| Formula | Space group | Case | Method | Remark | Result |
|---|---|---|---|---|---|
| O2 Pb1 | I4/m | - | r2SCAN | - | shear modulus G 16 GPa; elastic modulus (E) 45 GPa |
| Au6 Hg1 P6 Si22 | R-3 | temperature: 300 | Boltzmann equation in PET-MAD, on a structure that the potential relaxed and DFT didn't | - | τ_4ph⁻¹/τ_tot⁻¹ for heat-carrying phonons at T = 300 K (machine-learned potential, Boltzmann equation) 11.0 %; phonon mean-free-path at a normalised accumulated thermal conductivity of 0.5 at 300 K (Peierls–Boltzmann equation, ML interatomic potential) 108.2 nm; lattice thermal conductivity along the a axis at 300 K from the Boltzmann transport equation with a machine learning interatomic potential 19.28 W/(m·K); BTE-calculated LTC along the b axis at 300 K using a machine-learning force field (MLFF) 19.28 W/(m·K); lattice thermal conductivity κ_L in the c direction at 300 K from the phonon BTE with a machine learning interatomic potential 20.70 W/(m·K) |
| K2 Mn1 O7 V2 | C2/c | - | HSE06 | - | calculated E_gap 2.81 eV |
| K3 S3 Se1 Ta1 | R3c | - | DD-r2SCANH with spin-orbit coupling | - | calculated E_gap 4.43 eV |
| I1 Pb5 Te4 | I4/m | - | r2SCAN | - | density 7.72 g/cm3; formation energy ΔE_cp relative to the most competing phases 85 meV atom⁻¹; atomization energy per atom 2.88 eV per atom; density of states at the Fermi energy 0.54 per eV per atom |
| (001)-oriented Ge1 Ir2 Te1 Zr2 surface | P-4m2 | - | PBEsol | may be polar | surface energy per unit area 1.86 J/m² |
| Cs2YAlO4 | Pca21 | - | HSE06 | - | calculated direct band gap 5.17 eV |
| Al1 C2 Hf4 | Cmcm | - | r2SCAN | - | incompressibility 168 GPa |
| Sc3InS6 | R3 | - | r2SCAN | - | shear modulus G 35 GPa; elastic modulus (E) 92 GPa |
| Bi1 Se2 Tl1 | R-3m | - | r2SCAN+rVV10 | - | density 8.05 g/cm3; formation energy ΔE_cp relative to the most competing phases -48 meV atom⁻¹; atomization energy per atom 3.08 eV per atom |
| Cu2Ti3Nb2O12 | P21/c | - | HSE06, of the electrons alone, at long wavelengths | - | refractive index 2.264; birefringence Δn 0.138 |
| Nb4O3N | Pm-3m | double counting: following, kelvin: 600 | r2SCAN+DMFT at 600 K | - | smaller of the magnetic-ion shares of the valence and conduction band edge states in DMFT, taken as 0 when no gap exists or a wide band sets it 0.00 % |